{"formula": "perovskite-type CaTiO3 in which indium replaces 1 of the titanium atoms and fluorine replaces 1 of the oxygen atoms in 8 formula units", "case": "minimum-energy configuration among those sampled, fully optimized, P1 symmetry, a ≤ b ≤ c in pseudocubic notation", "xc": "PBEsol on r²SCAN+rVV10 geometries", "remark": "not checked against measurements", "average Born effective charge of Ca along the a axis [e]": 2.39, "average Born effective charge of Ca along the b axis [e]": 2.42, "average Born effective charge of Ca along the c axis [e]": 2.51, "average Born effective charge of Ti along the a axis [e]": 6.48, "average Born effective charge of Ti along the b axis [e]": 6.43, "average Born effective charge of Ti along the c axis [e]": 6.13}
{"formula": "layered Ruddlesden-Popper perovskite Ca4Zr3O10", "case": "(001)-oriented film under -2% biaxial strain, space group P21/c, axes of the ideal Ruddlesden-Popper cell with a ≤ b", "xc": "PBEsol on r²SCAN+rVV10 geometries", "remark": "not checked against measurements; the Ruddlesden-Popper cell can't hold tilts that may lower it", "average Born effective charge of Ca along the a axis [e]": 2.37, "average Born effective charge of Ca along the b axis [e]": 2.37, "average Born effective charge of Ca along the c axis [e]": 2.50, "average Born effective charge of Zr along the a axis [e]": 5.83, "average Born effective charge of Zr along the b axis [e]": 5.83, "average Born effective charge of Zr along the c axis [e]": 5.30}